Computed values

| Crystal | Space group | System | Functional | Remark | Result |
|---|---|---|---|---|---|
| unpassivated hexagonal La2O3(0001) | - | etch step *LaBr2 + HBr(g) → *LaBr2-Br + H (on 1 O), where Br is shared with La (HBr splitting its H-Br bond; once the site has reacted with 2 HBr), A_cell = 1.20 nm² | HSE06-D3(BJ)//r2SCAN+rVV10 | not checked against measurements; a barrierless path may exist; a lower path may exist; the saddle may be that of another motion | ΔE‡ relative to the adsorbed reactants 0.02 eV; transition-state energy minus the sum of the isolated reactant energies -0.42 eV; reverse barrier 2.01 eV |
| O vacancy near the interface of m-HfO2(001) on a-SiO2 | - | 5.9 Å from interface 1, on the monoclinic HfO2 side | HSE | one site in one model; shallow levels aren't counted | lowest-energy charge state with the Fermi level at the valence-band maximum of monoclinic HfO2 2 e; stable charge with the Fermi level at the CBM of monoclinic HfO2 -2 e |
| orthorhombic TiSi | Pnma | vacancy-mediated migration of gallium, replacing silicon, paired with a silicon vacancy, with b < c < a | r²SCAN | not checked against measurements | binding energy of the solute–vacancy pair (positive values mean binding) -0.03 eV |
| first transition state in the aqueous cleavage of the Si-O bond of Si(OSiH3)2F-OSiH3 (a cluster model of SiO2) by acetic acid | - | 3 further explicit waters, etchant at 1 mol/L, associative path; at this point: Si-O forms | B3LYP-D4/C-PCM | - | Si–O distance to the leaving group 1.637 Å; magnitude of the imaginary wavenumber 76 cm^-1; r(Si–O, forming) 2.188 Å; angle between the incoming and leaving groups at the reaction center 83 deg |
| cubic C | Fd-3m | V_C-Be_C pair, spin state with total moment 1 μB for defect charge -1 and 2 μB for defect charge -2 | r²SCAN | this method missed its lab check | double acceptor level (-/2-) above E_v 2.32 eV; double acceptor level (-/2-) below E_c 2.04 eV |
| reaction SiH4* + Cl* → SiH3* + HCl* on Ni/Si-terminated NiSi(111) precovered with 6.9 Cl per nm² | - | slab cell with a surface area of 1.16 nm² | rev-vdW-DF2 | this method missed its lab check on clean surfaces' barriers; the surface itself rearranges; DFT didn't follow the whole path; it binds differently on the clean surface | TS energy shift, covered minus clean surface, gas-referenced 1.00 eV |
| monoclinic ZrO2(010) between TiN(001) electrodes with 5.5 more O per nm² | - | N atom (bonded to 6 Ti at 2.04 to 2.26 Å; 2.0 Å from the defect's centre; 4.3 Å into the electrode from the electrode's other outer plane) at interstitial H (3.3 Å into the electrode from the electrode's outer plane) in a stack | r²SCAN | one small model of the interface; a lower structure may be missing | Bader atomic charge Q_B(N) in the electronic ground state -1.77 e |
| amorphous In-Ga-Zn oxide (In:Ga:Zn = 2:1:3) | - | O atom (bonded to 4 Zn; 2.95 Å from the defect) at an O vacancy holding one H (charge +1; as H on metal; the missing O was bonded to 1 In and 2 Zn; nearest metals Zn at 1.8 Å, In at 2.0 Å, Zn at 2.6 Å, Zn at 3.4 Å and Zn at 3.4 Å) | r²SCAN | such values missed their lab check; a learned potential made the glass; the sign means little, as η is near 1 | NQCC C_Q for ¹⁷O -1.00 MHz; EFG tensor asymmetry 0.91 |
| hydroxylated m-ZrO2(-111) at a bridging OH coverage of 4.5 nm⁻² | - | surface Zr atom (bonded to 6 O, and to O of the adsorbate; 1.5 Å below the adsorbate-free surface's top heavy atom) beside intact adsorbed EtCOOH, adsorption density 0.75 nm⁻² | PBEsol ΔSCF on r2SCAN+rVV10 geometries | its lab check passed, but had no case like this; its calibration, in a metal, may not carry over; at best metastable, as a reacted form is lower; a bond of the surface opens; less sure for a transition metal in a compound | Zr 3d5/2 core-level binding energy (CLBE, from the surface's pre-adsorption vacuum level, aligned to one measured peak) 185.89 eV |
| an As dangling bond (backed by one Al, one Ga and one In) with added Br near the interface of Al2O3 on As-terminated In0.5Ga0.5As(001) | - | 0.8 Å into the In0.5Ga0.5As from interface 2, the lower As-terminated (001) face of In0.5Ga0.5As against Al2O3 | r²SCAN | one site in one model; the defect moves or rebonds away from this site; the site was built around H, so may be tight; a lower structure may be missing; the passivant doesn't stay bonded at the defect; includes a wider rearrangement of the stack; not checked against measurements | energy of reaction for passivation, with the atomic chemical potential fixed by Br2 molecules and E_F at the centre of the In0.5Ga0.5As band gap (negative if energy is released) -1.03 eV; HBr-based passivation reaction energy with 1/2 H2 by-product (negative if exothermic), Fermi energy at mid-gap of In0.5Ga0.5As -0.49 eV |
| GeSe2 (amorphous) | - | one CO molecule | transition-state theory on r2SCAN on r2SCAN+rVV10 geometries | not checked against measurements; a learned potential made the glass; uncertain by an order of magnitude or more; a real film may be far more permeable; in some cells a lower path may be missing, or one of the path's saddles is unconfirmed, so the barrier may be too low, or what the saddle joins is unconfirmed, or the top is approximate, as no saddle converged | log10 permeability in mol/(m s Pa) at 25 °C (dilute-gas limit, median of 5 cells) -28.1; log10 permeability in mol/(m s Pa) at 200 °C (dilute-gas limit, median of 5 cells) -23.2; log10 permeability in mol/(m s Pa) at 400 °C (dilute-gas limit, median of 5 cells) -20.7 |
| amorphous InGaZnO4 slab bearing 6.9 OH per square nanometer of surface | - | band of the bend of OH bonded to Ga and In (the 2nd highest in wavenumber of 4 such; one mode per cell) at the reacting site before the step O-H* + WF6 → O-WF5* + HF, 1.2 nm² per periodic cell | GGA-PBEsol | not checked against measurements; one small patch, and a learned potential made the glass | surface-normal component of the infrared intensity per cell 6.6 km/mol |
| conversion of H2O* + O* to 2 OH* on the Al-terminated Ni2Al3(10-11) slab | - | - | harmonic transition-state theory on rev-vdW-DF2 | this method missed its lab check on barriers | log10 of the forward rate constant in s⁻¹ at 200 °C, per site at unit coverages 10.6; log10 of the forward rate constant in s⁻¹ at 300 °C, per site at unit coverages 10.8; log10 of the forward rate constant in s⁻¹ at 400 °C, per site at unit coverages 10.9; common logarithm of the rate constant of the back reaction in s⁻¹ per site, at 300 °C and unit coverages 4.9 |
| Ir(C2H4)2Cp adsorbed on Ir(111) precovered with 5.6 NH per nm² | - | 1.61 nm² cell | rev-vdW-DF2 | the search may have missed a lower arrangement of the layer | adsorbate net charge from Bader charge analysis 0.01 e; change in surface work function after adsorption -0.05 eV; largest harmonic frequency of the adsorbed species 3158 cm^-1 |
| 3C-SiC | - | point defect Na_C, defect charge +2, spin moment 1 μ_B, off-site Na configuration, n_def = 1×10²⁰ cm⁻³, scattering by free carriers excluded | r2SCAN + T-matrix and Boltzmann transport | this method missed its lab check on dopants that give free carriers; the defect's scattering is probably a little low; leaves out scattering by the defect's spin or reorientation; rough, as an atom is too loosely held to be harmonic | defect contribution to the mean phonon scattering rate at 2 THz 1.3 ns⁻¹; defect contribution to the mean phonon scattering rate at 3 THz 24 ns⁻¹; defect contribution to the mean phonon scattering rate at 4 THz 68 ns⁻¹; defect contribution to the mean phonon scattering rate at 6 THz 150 ns⁻¹; defect contribution to the mean phonon scattering rate at 8 THz 150 ns⁻¹; defect contribution to the mean phonon scattering rate at 12 THz 140 ns⁻¹ |
| amorphous mixed oxide of indium, gallium and zinc in the atomic proportions 1:4:1 | - | O atom (bonded to 1 In and 2 Ga; 3.64 Å from the defect) at interstitial H (charge -1; as a hydroxyl; nearest metals Ga at 2.4 Å, Ga at 2.4 Å, Ga at 2.5 Å, In at 2.6 Å and Ga at 2.8 Å) | HSE06 on r2SCAN geometries | such values missed their lab check; a learned potential made the glass; metals trap two of the electrons, and in HSE06 such forms are almost never as stable as charge +1; includes a lasting rearrangement of the glass | NQCC C_Q for ¹⁷O 5.96 MHz |
| (0001) surface of β-Si3N4 terminated by NH2 (6.0 nm⁻²) and NH (6.0 nm⁻²) | - | etch step (*N)2(*NH)SnF + HCl(g) → (*N)2SnClF···*NH2 (HCl adding across the Sn-N back bond (to *NH); Sn in place of the reacting Si atom), A_cell = 1.50 nm² | r2SCAN+rVV10 | - | change in supercell dipole along the outward surface normal, from the pre-reaction surface to the post-reaction surface free of gaseous products -0.32 e Å |
| germanium (100) surface in the 2×1 reconstruction with one hydrogen atom at each end of every dimer | - | etch step (*Ge)2Ge(OH)2 + H2O(g) + H2O(g) → (*Ge)Ge(OH)3 + *GeH + H2O(g) (H2O breaking the Ge-Ge back bond, with a second H2O as the proton's relay; once the site has reacted with 1 H2O), A_cell = 1.28 nm² | r2SCAN+rVV10 | not checked against measurements | coadsorption energy E_coads of both reactant molecules (negative = bound) -1.09 eV; reaction energy ΔE_r (free reactants → free products) 0.17 eV; energy of the adsorbed products relative to the separated reactants -0.20 eV; desorption energy of the gas-phase product 0.37 eV |
| amorphous Ga-Zn oxide (Ga:Zn = 1:2) | - | Zn atom (bonded to 4 O; 2.57 Å from the defect) at interstitial H (charge -1; as a hydroxyl; nearest metals Zn at 2.5 Å, Zn at 2.6 Å, Ga at 2.7 Å, Zn at 2.7 Å and Ga at 2.7 Å) | HSE06 on r2SCAN geometries | such values missed their lab check; a learned potential made the glass; metals trap two of the electrons, and in HSE06 such forms are almost never as stable as charge +1; includes a lasting rearrangement of the glass | ⁶⁷Zn quadrupolar coupling constant C_Q -10.5 MHz |
| monoclinic HfO2 | - | Ta_Hf-Sn_Hf pair, most stable geometry for each charge state | r²SCAN | not checked against measurements | relaxation volume at charge -1, Fermi level at the top of the valence band 11.6 Å3; defect relaxation volume in charge state -1 at E_F = E_CBM 10.7 Å3; slope of defect formation energy vs. (001) biaxial tensile strain, charge state -1, Fermi level at VBM -127 meV/%; slope of defect formation energy vs. tensile strain, uniaxial stress along [100], charge -1, Fermi level at the valence band edge -92 meV/% |
| aqueous species TiF(OH)3(H2O)2⁻ | - | distorted octahedron, spin multiplicity 2 | ωB97M-V/SMD//B3LYP-D4 with no outer waters | - | Wiberg bond order of the Ti–F bond 0.54; lowest Wiberg index between titanium and a hydroxo ligand 0.63; maximum Ti–OH Wiberg bond index 0.64; Wiberg bond index between titanium and the aqua ligand 0.18 |
| sapphire (Al2O3) | - | Zr_Al-Mg_Al pair, charge +1, spin 1/2, about C1 symmetry, nucleus: Al with 6 O at 1.81 to 2.01 Å, 1.84 Å from the atom with the most spin | r2SCAN on HSE06 geometries | the isotropic part lacks core polarization | ²⁷Al isotropic hyperfine coupling constant -22.9 MHz; b(²⁷Al) = (A_∥ − A_iso)/2 0.63 MHz |
| amorphous Ga-Zn oxide (Ga:Zn = 5:1) | - | O atom (bonded to 3 Ga; 3.35 Å from the defect) at interstitial H (charge +1; as a hydroxyl; nearest metals Ga at 2.4 Å, Ga at 2.5 Å, Ga at 2.9 Å, Ga at 3.1 Å and Zn at 3.3 Å) | LAK on r2SCAN geometries | such values missed their lab check; a learned potential made the glass; the sign means little, as η is near 1 | NQCC C_Q for ¹⁷O 3.97 MHz |
| rutile TiO2 with 2 Ga for Ti and 1 O vacancy in 8 formula units | - | lowest arrangement found, (110) film clamped to the lattice of SnO2, space group P1 | GGA-PBEsol | not checked against measurements; for one orientation of the dopants; the film keeps a shear from its dopants' order | ε_in-plane imposed through the basal lattice constant (tensile strain positive) 3.81 %; in-plane strain ε_∥ applied via c (> 0 for tension) 8.21 % |